r2SCAN meta-GGA gives a Zn atom (neighbours O at 1.95, 1.96 and 2.05 Å; H at 1.64 Å; nearest metal Zn at 2.65 Å; 1.64 Å from the defect) at an O vacancy holding two H (charge +2; as one H on metal and a hydroxyl; the missing O was bonded to 1 Ga and 3 Zn; nearest metals Zn at 1.7 Å, Zn at 2.0 Å, Zn at 2.9 Å, Ga at 3.0 Å and Zn at 3.1 Å) in amorphous oxide of Ga and Zn in the atomic ratio 1:2 (remark: not checked against measurements; a learned potential made the glass; includes a lasting rearrangement of the glass; without the cell's charged background, about 0.2 eV higher per unit of positive charge; with the core hole its sign may differ) an initial-state Zn 1s binding energy relative to the average for zinc in the defect-free film of 1.18 eV and an initial-state Zn 1s core-level binding energy shift relative to the same atom in the defect-free structure of 0.88 eV.

r2SCAN meta-GGA predicts that a Zn atom (bonded to 4 O; 2.95 Å from the defect) at interstitial H (charge -1; as H on metal; nearest metals Zn at 1.6 Å, Ga at 2.6 Å, Zn at 2.7 Å, Zn at 3.0 Å and Ga at 3.0 Å) in amorphous oxide of Ga and Zn in the atomic ratio 1:5 (remark: not checked against measurements; a learned potential made the glass; usually not the lowest form at this charge; includes a lasting rearrangement of the glass; without the cell's charged background, about 0.2 eV higher per unit of positive charge; with the core hole its sign may differ) has an initial-state Zn 1s binding energy relative to the average for zinc in the defect-free film of -0.16 eV and an initial-state Zn 1s core-level binding energy shift relative to the same atom in the defect-free structure of 0.07 eV.

r2SCAN meta-GGA predicts that a Zn atom (bonded to 4 O; 2.71 Å from the defect) at an O vacancy with one H 2.6 Å away (charge +1; as H on metal; the missing O was bonded to 1 In and 3 Zn; the metals nearest to the vacant site are Zn at 2.4 Å, Zn at 2.6 Å, Zn at 2.7 Å, In at 2.9 Å and Zn at 3.1 Å) in amorphous oxide of In and Zn in the atomic ratio 1:5 (remark: not checked against measurements; a learned potential made the glass; includes a lasting rearrangement of the glass; without the cell's charged background, about 0.2 eV higher per unit of positive charge; with the core hole its sign may differ) has an initial-state Zn 1s binding energy relative to the average for zinc in the defect-free film of 0.67 eV and an initial-state Zn 1s core-level binding energy shift relative to the same atom in the defect-free structure of 0.59 eV.

r2SCAN meta-GGA predicts that a Zn atom (bonded to 3 O and 1 H; to 4 O without the defect; 1.75 Å from the defect) at an O vacancy with one H 3.2 Å away (charge -1; as H on metal; the missing O was bonded to 4 Zn; the metals nearest to the vacant site are Zn at 1.5 Å, Zn at 1.6 Å, Zn at 2.0 Å, Zn at 2.7 Å and Zn at 3.2 Å) in amorphous In-Zn oxide (In:Zn = 1:3) (remark: not checked against measurements; a learned potential made the glass; it may ionize in a larger cell; metals trap two of the electrons, and in HSE06 such forms are almost never as stable as charge +1; without the cell's charged background, about 0.2 eV higher per unit of positive charge; with the core hole its sign may differ) has an initial-state Zn 1s binding energy relative to the average for zinc in the defect-free film of 0.04 eV and an initial-state Zn 1s core-level binding energy shift relative to the same atom in the defect-free structure of -0.04 eV.

r2SCAN meta-GGA predicts that a Zn atom (bonded to 4 O; 3.90 Å from the defect) at an O vacancy (charge 0; the missing O was bonded to 1 In and 2 Zn; nearest metals Zn at 1.6 Å, Zn at 1.6 Å, In at 1.9 Å, Zn at 3.3 Å and Zn at 3.4 Å) in amorphous oxide of In and Zn in the atomic ratio 1:2 (remark: not checked against measurements; a learned potential made the glass; with the core hole its sign may differ) has an initial-state Zn 1s binding energy relative to the average for zinc in the defect-free film of -0.17 eV and an initial-state Zn 1s core-level binding energy shift relative to the same atom in the defect-free structure of -0.04 eV.

r2SCAN meta-GGA predicts that a Zn atom (bonded to 4 O; 3.81 Å from the defect) at an O vacancy holding one H (charge +1; as H on metal; the missing O was bonded to 1 In, 1 Ga and 1 Zn; nearest metals Ga at 1.9 Å, Zn at 2.2 Å, Zn at 2.7 Å, In at 3.0 Å and Ga at 3.7 Å) in amorphous multicomponent oxide with In, Ga and Zn cations in a mole ratio of 2:1:2 (remark: not checked against measurements; a learned potential made the glass; without the cell's charged background, about 0.2 eV higher per unit of positive charge; with the core hole its sign may differ) has an initial-state Zn 1s binding energy relative to the average for zinc in the defect-free film of -0.05 eV and an initial-state Zn 1s core-level binding energy shift relative to the same atom in the defect-free structure of 0.06 eV.

r2SCAN meta-GGA gives a Zn atom (bonded to 4 O and 1 H; to 4 O without the defect; 1.90 Å from the defect) at interstitial H (charge -1; as H on metal; nearest metals In at 1.8 Å, Zn at 1.9 Å, Zn at 2.5 Å, Zn at 3.0 Å and Zn at 3.0 Å) in amorphous multicomponent oxide with In, Ga and Zn cations in a mole ratio of 1:3:6 (remark: not checked against measurements; a learned potential made the glass; usually not the lowest form at this charge; without the cell's charged background, about 0.2 eV higher per unit of positive charge; with the core hole its sign may differ) an initial-state Zn 1s binding energy relative to the average for zinc in the defect-free film of 0.00 eV and an initial-state Zn 1s core-level binding energy shift relative to the same atom in the defect-free structure of -0.03 eV.

r2SCAN meta-GGA predicts that a Zn atom (bonded to 4 O; 2.99 Å from the defect) at an O vacancy holding one H (charge -1; as H on metal; the missing O was bonded to 2 In, 1 Ga and 1 Zn; nearest metals In at 1.8 Å, In at 2.2 Å, Ga at 2.4 Å, Zn at 2.8 Å and Zn at 3.4 Å) in amorphous multicomponent oxide with In, Ga and Zn cations in a mole ratio of 2:1:3 (remark: not checked against measurements; a learned potential made the glass; it may ionize in a larger cell; metals trap two of the electrons, and in HSE06 such forms are almost never as stable as charge +1; includes a lasting rearrangement of the glass; without the cell's charged background, about 0.2 eV higher per unit of positive charge; with the core hole its sign may differ) has an initial-state Zn 1s binding energy relative to the average for zinc in the defect-free film of 0.49 eV and an initial-state Zn 1s core-level binding energy shift relative to the same atom in the defect-free structure of 0.10 eV.